DFT results

Ba2FeNbO6 (P4/mmm) by PBEsol → density of states within about 0.2 eV of the Fermi level 0.244 states/eV per atom, spin polarisation near the Fermi level -49.48 %, largest spin moment on one atom 3.495 μB
NiCoFe (I4mm, #107), biaxial ε∥ = +2%, (100) plane by LDA → density of states within about 0.2 eV of the Fermi level 1.239 states/eV per atom, mean Fermi velocity 2.462 10⁵ m/s, spin polarisation near the Fermi level -65.76 %, largest spin moment on one atom 2.502 μB
ZrCl₃ (P6₃/mcm, #193) by rSCAN (remark: doubtful) → density of states within about 0.2 eV of the Fermi level 0.291 states/eV per atom
TaBiBa₂O₆ (P4/mmm, #123) by TPSS → density of states within about 0.2 eV of the Fermi level 0.098 states/eV per atom
Zr₄C₃N (Pm3̄m, #221) by r2SCAN → density of states within about 0.2 eV of the Fermi level 0.178 states/eV per atom
TiNbGe2Si2 (F222) by PBEsol → density of states within about 0.2 eV of the Fermi level 0.275 states/eV per atom
NbTaAsP (Imm2, #44), applied [001]–[010] shear of +6.75% by r2SCAN (remark: doubtful) → density of states within about 0.2 eV of the Fermi level 0.099 states/eV per atom
Sn₄SeTe₃ (P4/mmm, #123), with the lattice vectors of Ge₄SeTe₃ by r2SCAN → density of states within about 0.2 eV of the Fermi level 0.139 states/eV per atom
Ni₄SiGe₃ (Pm, #6) by WC → density of states within about 0.2 eV of the Fermi level 0.284 states/eV per atom
NiPt₂Fe (P4/mmm, #123), applied [100]–[001] shear of +2.25% by LDA → density of states within about 0.2 eV of the Fermi level 0.935 states/eV per atom, mean Fermi velocity 3.301 10⁵ m/s, spin polarisation near the Fermi level -52.32 %, largest spin moment on one atom 2.991 μB, energy relative to the unstrained cell 2.745 meV/atom, shear stress 3.169 GPa
Mo (Fm3̄m, #225) by PBE → density of states within about 0.2 eV of the Fermi level 1.305 states/eV per atom, mean Fermi velocity 5.301 10⁵ m/s
TiOCl, 2D sheet, ε_biax = +2.4% in plane by PBEsol → density of states within about 0.2 eV of the Fermi level 0.522 states/eV per atom, energy relative to the unstrained cell 9.058 meV/atom, mean in-plane stress, positive in tension 3.285 N/m
Hf3TiCN3 (P4mm) by r2SCAN → density of states within about 0.2 eV of the Fermi level 0.309 states/eV per atom
HfMgH₃ (Cmcm, #63) by LDA → density of states within about 0.2 eV of the Fermi level 0.245 states/eV per atom
CoNiMo₂ (P3m1, #156) by r2SCAN → density of states within about 0.2 eV of the Fermi level 0.918 states/eV per atom, mean Fermi velocity 3.484 10⁵ m/s, spin polarisation near the Fermi level -13.77 %, largest spin moment on one atom 1.583 μB
Fe4InAlB4 (Cmmm) by AM05 (remark: not the ground state) → density of states within about 0.2 eV of the Fermi level 0.500 states/eV per atom, spin polarisation near the Fermi level -14.58 %, largest spin moment on one atom 1.284 μB
Cu₂Co (C2/m, #12) by PBE → density of states within about 0.2 eV of the Fermi level 0.992 states/eV per atom, spin polarisation near the Fermi level -67.96 %, largest spin moment on one atom 1.621 μB
B1 AgF, biaxial ε∥ = +1%, (110) plane by PBEsol (remark: doubtful) → density of states within about 0.2 eV of the Fermi level 0.213 states/eV per atom
MoN (I4/mmm, #139) by LDA → density of states within about 0.2 eV of the Fermi level 0.435 states/eV per atom, mean Fermi velocity 5.237 10⁵ m/s, energy relative to the P63mc structure 360.4 meV/atom
TaCrS₄ (P6̄m2, #187) by r2SCAN → density of states within about 0.2 eV of the Fermi level 0.398 states/eV per atom
MoVS4 (P-6m2), at 2 GPa by rev-vdW-DF2 → density of states within about 0.2 eV of the Fermi level 0.383 states/eV per atom, spin polarisation near the Fermi level -31.77 %, largest spin moment on one atom 0.583 μB
PbGe (F-43m) by PBE → density of states within about 0.2 eV of the Fermi level 0.195 states/eV per atom, mean Fermi velocity 7.951 10⁵ m/s
Ga2SeTe2, sheet by r2SCAN → density of states within about 0.2 eV of the Fermi level 0.334 states/eV per atom
Cu₂La (P6/mmm, #191), biaxially strained by -1.5% in the (112̄0) plane, cell otherwise fixed by PBEsol → density of states within about 0.2 eV of the Fermi level 0.596 states/eV per atom, mean Fermi velocity 5.436 10⁵ m/s, energy relative to the unstrained cell 4.784 meV/atom, mean in-plane stress, positive in tension -2.547 GPa
RuHfPb₂O₆ (I4/m, #87) by PBE → density of states within about 0.2 eV of the Fermi level 0.290 states/eV per atom, spin polarisation near the Fermi level -92.43 %, largest spin moment on one atom 1.305 μB
AlCuCo (P3m1, #156) by PBE → density of states within about 0.2 eV of the Fermi level 0.888 states/eV per atom, mean Fermi velocity 2.502 10⁵ m/s, spin polarisation near the Fermi level -53.93 %, largest spin moment on one atom 1.240 μB
AlBCTe (P3m1) by LDA → density of states within about 0.2 eV of the Fermi level 0.257 states/eV per atom, mean Fermi velocity 10.31 10⁵ m/s
Li4AgInSn2 (R-3m), -0.75% uniaxial strain along [11-20] by LDA → density of states within about 0.2 eV of the Fermi level 0.328 states/eV per atom
TiCu (Amm2), -3% uniaxial strain along [100] by LDA → density of states within about 0.2 eV of the Fermi level 0.946 states/eV per atom, energy relative to the unstrained cell 5.092 meV/atom, uniaxial stress, positive in tension -3.963 GPa
Ta₃Si₅ (Pmmm, #47), with the lattice vectors of Ta₃As₅ by optB86b-vdW → density of states within about 0.2 eV of the Fermi level 0.745 states/eV per atom
TaVS5 (I4mm), at 1 GPa by PBE → density of states within about 0.2 eV of the Fermi level 0.560 states/eV per atom
NbW2Al (Fm-3m) by optB88-vdW → density of states within about 0.2 eV of the Fermi level 0.922 states/eV per atom, mean Fermi velocity 4.404 10⁵ m/s